Within transition-state theory on PBEsol with r²SCAN+rVV10's prefactor, a single Ir adatom at an A step (with a square microfacet), with Ag in every second site of its edge, of Ir(111) (remark: the same calculation in r2SCAN+rVV10 missed its lab check on barriers; the adatom is metastable, as it's lower once it enters or rearranges the surface; the added element's arrangement is assumed) is found to have a step-down hop rate per path at 25 °C of 8.7e-14 s⁻¹, a step-down hop rate per path at 100 °C of 1.2e-08 s⁻¹, a step-down hop rate per path at 250 °C of 0.0080 s⁻¹ and a step-down hop rate per path at 400 °C of 14 s⁻¹.

the dissociation of adsorbed SiHCH2CHCH2 into adsorbed CH2CHCH2 and SiH on the Si-terminated NiSi2(111) surface was studied in optB88-vdW//rev-vdW-DF2 (remark: not checked against measurements), where its reaction energy E_rxn, non-interacting separate adsorbates equals 0.34 eV.

The reaction O-H* + SiH3(NEt2) → O-SiH3* + HNEt2 (first ligand exchange) on amorphous SiO2 with 4.1 OH per nm² (1.45 nm² cell) was studied in HSE06-D3(BJ)//r²SCAN+rVV10 (remark: not checked against measurements; one patch of a glass that a learned potential made), where its adsorption energy of the reactant before it reacts (negative values mean binding) equals -1.16 eV, its energy change on going from the separated reactants to the separated products equals -0.68 eV, its reaction energy at the most stable site found, from separated reactants to separated products equals -0.84 eV, its reaction energy from separated reactants to adsorbed products, before desorption equals -1.30 eV and its desorption energy E_des (gaseous product) equals 0.62 eV.

An interstitial C atom (C_i) in Al-Ca compound Al4Ca [I4/mmm, No. 139] was studied in RPBE (remark: not checked against measurements; may depend on the cell's size), where its formation energy above that of the most favorable C site, at the Al-rich extreme where the formation energy of a native defect falls to zero equals 0.00 eV, its formation energy above that of the most favorable C site, at the Ca-rich extreme where the formation energy of a native defect falls to zero equals 0.31 eV and its E_f − E_f,min for C sites at mid-range chemical potentials equals 0.00 eV.

inward diffusion of N at the Rh(110) surface (1.6 N atoms/nm², from its most stable site on the surface to that up to 2.15 Å deep) was studied in r²SCAN+rVV10 + harmonic transition-state theory on rescaled rev-vdW-DF2 geometries and vibrations, where its log₁₀(k/s⁻¹) at 200 °C equals 2.7, its log₁₀(k/s⁻¹) at 300 °C equals 4.5 and its log₁₀(k/s⁻¹) at 400 °C equals 5.7.

O interstitial in amorphous In-Ga-Zn-O (In:Ga:Zn = 5:1:3) (mean over sites) was studied in r²SCAN (remark: a learned potential made the glass; not checked against measurements, and a related check on crystals missed; the RPA puts such levels lower in energy), where its (0/2-) thermodynamic transition level below the conduction band edge equals 0.61 eV.

Within RPBE, W_Ir at the Σ3 (111)[1-10] STGB in CsCl-type IrAl (one solute atom per 0.62 nm²) (remark: not checked against measurements; the fracture surfaces are metastable) is found to have a change in Griffith work of interfacial separation per solute atom (Rice-Wang, negative if embrittling), solute at the energetically preferred site on either fracture surface of -1.12 eV.

AlN constrained to the flat-layered hexagonal structure with Sc (16.7% of total cations) segregated to every second cation layer along [0001] (stress-free, Al40Sc8N48 cell) was studied in GGA-PBEsol (remark: not checked against measurements), where its relative energy (wurtzite phase = 0) equals 114.2 meV per formula unit.

the gas-phase dissociative ionization e⁻ + SiMe(NEt2) → SiMe⁺ + NEt2 + 2 e⁻ was studied in PBE0-D3(BJ)//ωB97X-D3(BJ) (remark: not checked against measurements), where its thermodynamic threshold (T = 0 K) equals 10.91 eV.

CH(g) + e⁻ → C⁻(g) + H(g) was studied in PBE0-D3(BJ)//ωB97X-D3(BJ) (remark: not checked against measurements), where its thermodynamic threshold (T = 0 K) equals 2.00 eV.

the gas-phase dissociative electron attachment e⁻ + FeI → Fe⁻ + I was studied in ωB97M-V//ωB97X-D3(BJ) (remark: not checked against measurements; includes a large, rough spin-orbit shift; a ground state's spin is unsure), where its thermodynamic threshold (T = 0 K) equals 1.83 eV.

the Kr–Pd pair (neutral atoms, isolated) (lowest electronic state found, the interaction energy over the bare nuclei's repulsion) was studied in scalar-relativistic r²SCAN (remark: not checked against measurements), where its screening function at an interatomic distance of 1.3 Å equals 0.00258, its screening function at an interatomic distance of 1.4 Å equals 0.00178, its screening function at an interatomic distance of 1.5 Å equals 0.00121, its screening function at an interatomic distance of 1.6 Å equals 0.000806, its screening function at an interatomic distance of 1.8 Å equals 0.000323 and its screening function at an interatomic distance of 2 Å equals 9.88e-05.

Within transition-state theory with Eckart tunneling on PBE0-D3(BJ)//ωB97X-D3(BJ), the gas-phase formation of Zr(SiCl3)Cl3 and HCl from ZrCl4 and SiHCl3 by silylation (remark: not checked against measurements) is found to have a log₁₀ of the second-order rate constant (cm³ molecule⁻¹ s⁻¹) in the infinite-pressure limit at 100 °C of -39.2, a log₁₀ of the second-order rate constant (cm³ molecule⁻¹ s⁻¹) in the infinite-pressure limit at 200 °C of -33.9, a log₁₀ of the second-order rate constant (cm³ molecule⁻¹ s⁻¹) in the infinite-pressure limit at 300 °C of -30.5 and a log₁₀ of the second-order rate constant (cm³ molecule⁻¹ s⁻¹) in the infinite-pressure limit at 400 °C of -28.0.

Within HSE, a Si vacancy near the interface of SiO2 on Si(001) under 1.5% biaxial tension (7.6 Å into the Si from interface 1, at a site bonded to 4 Si, Fermi level at the VBM of Si, against Si) (remark: one site in one model; the defect moves or rebonds away from this site; not checked against measurements) is found to have a defect formation energy E_f for q = -2 of 5.60 eV.

Within ωB97M-V/SMD//B3LYP-D4, the aqueous-phase reaction of F⁻ with SiH2(SiH3)-SiH3 (Si cluster model) that breaks the Si-Si bond (1 further explicit water, etchant at 1 mol/L, associative path) (remark: this method missed its lab check; no saddle was found, so a constrained structure stands in for it; with so few waters the separated reactants lie too high, so the etchant seems too reactive) is found to have a ΔG‡ for Si-O bond formation via TS3 measured from the separated reactants at 25 °C of 57.0 kJ mol⁻¹.

An In atom (bonded to 5 O at 2.08 to 2.25 Å) in low-density amorphous InGaZnO4 (4.75 g/cm³) (defect-free, quenched sample 7) was studied in HSE06 on r²SCAN geometries (remark: such values missed their lab check, which had only other elements; a learned potential made the glass), where its ¹¹⁵In quadrupole coupling C_Q (eQV_zz/h) equals 229 MHz.

Within rev-vdW-DF2//r²SCAN+rVV10, MoOCl4 adsorbed on TiN(111) with θ(O) = 1 at the next N sites and θ(H) = 1/3 on top of the O (0.93 nm² cell) (remark: not checked against measurements; includes a rearrangement of the surface) is found to have an energy of molecular adsorption, with negative values meaning bound of -1.49 eV.

Within HSE06 on r²SCAN+rVV10 geometries, a freestanding (110)-oriented tetragonal Hf0.5Zr0.5O2 (P42/nmc) thin film with a thickness of 6 cation layers (indexed on a 3.6 × 3.6 × 5.2 Å cell, Hf and Zr in alternate planes, with 1 × (O replaced by 2 F) on each face per 26 Å² cell) (remark: not checked against measurements; it may have no barrier to the lower form; only metastable; the k-mesh can miss a band edge) is found to have a higher of the two faces' vacuum levels minus the valence band edge energy of 9.05 eV, an ionization energy (IE) on the side with the lower vacuum energy of 8.98 eV, an electron affinity (E_vac − EC), higher-E_vac face of 3.59 eV, a depth of the conduction band minimum below the lower of the two surface vacuum levels of 3.52 eV and a theoretical energy band gap (counting any surface states) of 5.46 eV.

substitutional Mn on Al sites at the Σ3 (112)[1-10] STGB in CsCl-structured RuAl (1.15 solute atoms per nm²) was studied in RPBE (remark: not checked against measurements), where its E_seg (best site, relative to the matching site in bulk RuAl, negative if bound) equals -0.12 eV.

an O vacancy near the interface of Al2O3 on Ge(001) (3.4 Å into the amorphous Al2O3 from interface 2, the lower (001) face of Ge against Al2O3, at a site bonded to 3 Al, Fermi level at the VBM of Ge, against O2 molecules) was studied in HSE (remark: one site in one model; a nearby site is lower; a lower state of another sort isn't counted; includes a wider rearrangement of the stack; not converged with the cell's size; a lower structure may be missing; not checked against measurements), where its defect formation energy E_f for q = +2 equals 4.45 eV.

Within CCSD(T)//ωB97X-D3(BJ), Ga(SiH3)2⁻ formation through loss of neutral SiH3 in DEA to gaseous Ga(SiH3)3 (remark: not checked against measurements) is found to have a thermodynamic threshold (T = 0 K) of 0.91 eV.

Within GGA-PBEsol, a free-standing 0.98 nm diameter [2-1-10] nanowire of Co [P6_3/mmc, No. 194] (18 atoms per repeat) (remark: this method missed its lab check on elements' work functions) is found to have a work function Φ of 4.66 eV.

Within rev-vdW-DF2//r²SCAN+rVV10, the reaction O-H* + Mo(MeCp)(CO)2(NO) → O-Mo(CO)2(NO)* + MeCpH (Mo(MeCp)(CO)2(NO) = dicarbonyl(methylcyclopentadienyl)(nitrosyl)molybdenum) at a full inhibitor layer of acetic acid (bound by AcOH + OH* → C2H3O2* + H2O; 5.4 per nm²), less one molecule per cell, on amorphous Al2O3 surface bearing 7.2 OH groups per nm² (1.11 nm² cell) (remark: not checked against measurements; one patch of a glass that a learned potential made; the reference layer relaxed to a lower form; the slab has a lower form) is found to have a reaction energy to the adsorbed products, relative to the separated reactants of 1.63 eV and a ΔEr for non-interacting reactants going to non-interacting products of 2.07 eV.

A C atom (bonded to 3 H and C; one of 2 alike) of intact adsorbed acetylacetone (enol) on bare (001) surface of monoclinic HfO2 (coverage 0.95 per nm²) was studied in r²SCAN+rVV10 (remark: the surface is metastable, as it has a lower form; at best metastable, as a reacted form is lower; a bond of the surface opens), where its bond distance R(C–H) equals 1.09 Å, its r(C-C) equals 1.51 Å and its height relative to the topmost heavy atom of the surface before adsorption equals 2.4 Å.

Within r²SCAN with HSE06 band edges, a Zn atom occupying a C lattice site (Zn_C) in 3C-SiC (with the pure elements as reservoirs) (remark: not converged with the cell's size; not checked against measurements) is found to have a defect formation enthalpy with the Fermi energy at midgap of 6.58 eV and an equilibrium charge state for a mid-gap Fermi level of 1 e.

Interstitial Zn in zinc-blende CdS [F-43m] (in the growth that favours it most, with chemical potentials relative to the elements of -0.35 eV for Zn) was studied in r²SCAN with HSE06 band edges (remark: a lower state may be missing; not checked against measurements), where its formation energy at the VBM for charge state +2 equals -1.75 eV and its defect formation enthalpy with the Fermi energy at midgap equals 0.36 eV.

Within r²SCAN, Ta-doped InGaZnO4 (R3m, 25% of In sites substituted, 3.1×10²¹ cm⁻³) (crystal with Ga and Zn in separate layers, periodic array of neutral dopants, at the undoped r2SCAN lattice, no spin-orbit coupling) (remark: not checked against measurements; its carriers are neither clearly free nor bound) is found to have a mean energy of the minority-spin Ta d level in the conduction band (above the valence band edge) of 4.61 eV, a bottom of the minority-spin Ta d level in the conduction band (above the valence band edge) of 3.87 eV, a top of the minority-spin Ta d level in the conduction band (above the valence band edge) of 5.46 eV, an occupancy of the minority-spin Ta d resonance in the conduction band of 0.0 % and a share on Ta of the minority-spin Ta d level in the conduction band of 54 %.

Within PBEsol on r²SCAN+rVV10 geometries, SrTiO3 perovskite ((110) film at -2% biaxial strain, space group Imm2, pseudocubic axes a ≤ b) (remark: not checked against measurements) is found to have a mean Born dynamical charge of strontium in the a direction of 2.55 e, a bb component of the Born effective charge tensor averaged over Sr sites of 2.55 e, a mean Sr Born charge Z* parallel to the c axis of 2.51 e, a mean Born dynamical charge of titanium in the a direction of 7.20 e, a bb component of the Born effective charge tensor averaged over Ti sites of 7.20 e and a mean Ti Born charge Z* parallel to the c axis of 7.38 e.

Cl on O's site in MgO [Fm-3m] (charge +1, no free-carrier scattering, 1e20 defects/cm³) was studied in PBEsol (partly with r²SCAN force constants) + T-matrix and Boltzmann transport (remark: the same calculation in r2SCAN missed its lab check on dopants that give free carriers), where its avg. phonon-defect scattering rate (ΔM only, f = 2 THz) equals 0.063 ns⁻¹, its avg. phonon-defect scattering rate (ΔM only, f = 3 THz) equals 0.35 ns⁻¹, its avg. phonon-defect scattering rate (ΔM only, f = 4 THz) equals 1.2 ns⁻¹, its avg. phonon-defect scattering rate (ΔM only, f = 6 THz) equals 9.3 ns⁻¹, its avg. phonon-defect scattering rate (ΔM only, f = 8 THz) equals 21 ns⁻¹ and its avg. phonon-defect scattering rate (ΔM only, f = 12 THz) equals 20 ns⁻¹.

Within HSE, a B atom occupying a Ti lattice site (B_Ti) in rhombohedral BaTiO3 [R3m, No. 160] (with the pure elements as reservoirs) (remark: a hybrid suits this metal reservoir poorly; not checked against measurements) is found to have a defect formation enthalpy with the Fermi energy at midgap of 4.31 eV, an equilibrium charge state for a mid-gap Fermi level of -1 e and a formation energy at the VBM for charge state -1 of 6.45 eV.

the reaction SiCl3CH3* → SiCl2CH3* + Cl* on Si-terminated MnP-type RhSi(011) (axes b < a < c) was studied in harmonic transition-state theory on RPBE//rev-vdW-DF2, where its common logarithm of the rate constant of the back reaction in s⁻¹ per site, at 300 °C and unit coverages equals -4.5 and its log10 of the reactive sticking coefficient at 300 °C equals -16.9.

the aqueous cleavage of the Si-O bond of Si((CH2)3NH2)(OH)2-OSiH3 (a cluster model of a low-k film or a silane's monolayer) by water (3 further explicit waters, in pure water, associative path) was studied in r²SCAN-D4/SMD//B3LYP-D4 (remark: this method missed its lab check), where its Gibbs free energy of association of the separated reactants into the reactant complex at 25 °C equals 0.6 kJ mol⁻¹, its relative Gibbs energy of TS1 (Si-O formation, 25 °C, separated reactants taken as zero) equals 64.1 kJ mol⁻¹, its G(first intermediate, adduct) − G(separated reactants) at 25 °C equals 59.3 kJ mol⁻¹, its Gibbs energy ΔG of the 2nd intermediate (addition complex) relative to the infinitely separated reactants at 25 °C equals 49.0 kJ mol⁻¹, its ΔG‡ for Si-O bond cleavage via TS3 measured from the separated reactants at 25 °C equals 58.3 kJ mol⁻¹ and its Gibbs free energy change from the separated reactants to the product complex at 25 °C equals 4.8 kJ mol⁻¹.